rock-salt BaSe by r2SCAN+rVV10 -> magnetic moment 0.00 μB/atom
LiNi₂Al (I4/mmm, #139) by r2SCAN -> resistivity at 300 K of a square wire 8 nm wide in r2SCAN 8.8 μΩ cm
K₂BaTiO₄ (Pnma, #62) by HSE06+D3 -> volume 17.1 Å³/atom
IrSiAs₃ (Pc, #7) by r2SCAN -> magnetic moment 0.00 μB/atom
YCBr (C2/m) by r2SCAN+D4 -> shear modulus 16 GPa, Young's modulus 40 GPa
ScHf4C5 (I4/m) by r2SCAN -> formation energy -0.96 eV/atom
PrNi₂B₂C (I4/mmm, #139) by r2SCAN -> shear modulus 76 GPa, Young's modulus 200 GPa
Y₃TaO₇ (C222₁, #20), temperature: 300 by Boltzmann equation in the hybrid HSE06 -> mean lattice thermal conductivity at 300 K by the Boltzmann equation in HSE06 3.02 W/(m K), lattice thermal conductivity in its worst direction at 300 K by the Boltzmann equation in HSE06 2.44 W/(m K), ratio of the best direction's lattice thermal conductivity to the worst's at 300 K by the Boltzmann equation in HSE06 1.64, mean width of the phonons, as a share of their frequency, in HSE06 at 300 K 3.6 %, share of the lattice thermal conductivity that is tunnelling between modes in HSE06 at 300 K 21 %
Nb2MoSb2AsTe4 (I-42m), (211) surface by r2SCAN+rVV10 (remark: may be polar) -> surface energy 1.05 J/m2
Ba5Hg3 (P63/mcm) by r2SCAN -> magnetic moment 0.09 μB/atom
Sr₃CaMn₂O₈ (P4mm, #99) by r2SCAN+U -> shear modulus 87 GPa, Young's modulus 217 GPa
ZnNi₃O₄ (Pm3̄m, #221), temperature: 300, grain: 20 by r2SCAN+U (remark: without scattering by spins) -> lattice thermal conductivity in its best direction at 300 K by the Boltzmann equation in r2SCAN+U 28.56 W/(m K), mean lattice thermal conductivity with one isotope of each element at 300 K by the Boltzmann equation in r2SCAN+U 29.23 W/(m K), lattice thermal conductivity along a at 300 K by the Boltzmann equation in r2SCAN+U 28.56 W/(m K), lattice thermal conductivity along b at 300 K by the Boltzmann equation in r2SCAN+U 28.56 W/(m K), lattice thermal conductivity along c at 300 K by the Boltzmann equation in r2SCAN+U 28.56 W/(m K)
Os₃B (R3̄c, #167) by r2SCAN -> magnetic moment 0.00 μB/atom
SrCuB₃As(001) (I4/mmm, #139) by r2SCAN -> work function 3.91 eV
CaAlO(BO₃) (Pccn, #56) by r2SCAN -> shear modulus 28 GPa, Young's modulus 77 GPa
Na3Fe2CoAs3 (Pmmn) by r2SCAN -> density 4.60 g/cm³, energy above competing phases 27 meV/atom, cohesive energy 3.26 eV/atom
K₂TiTeO₆ (Fm3̄m, #225) by r2SCAN -> density 4.87 g/cm³, energy above competing phases 23 meV/atom, cohesive energy 4.66 eV/atom
Cs₂HgSiTe₄ (C2/c, #15) by r2SCAN -> electronic permittivity by r2SCAN 5.81
YSiAsO₆ (P312, #149) by r2SCAN -> shear modulus 102 GPa, Young's modulus 261 GPa
BiHgSbS4 (C2/m) by r2SCAN+D4 -> density 6.15 g/cm³, energy above competing phases 4 meV/atom
Al2GeTe (I-42d), (101) surface by r2SCAN+rVV10 (remark: may be polar) -> surface energy 0.96 J/m2
Nb6N7 (R-3), (3-2-12) surface by PBEsol -> work function 3.24 eV
Zn₅Te₄S (Imm2, #44) by strained cells' levels (r2SCAN, without spin-orbit coupling) -> electrons' deformation potential 5.4 eV
2H delafossite AuAlO₂, carriers: holes by a model fitted to full electron-phonon transport (PBEsol, on bands fitted to HSE06's, with spin-orbit coupling) -> best power factor with holes, as a mean over directions, by a model fitted to full matrix elements 53 μW/(cm K²)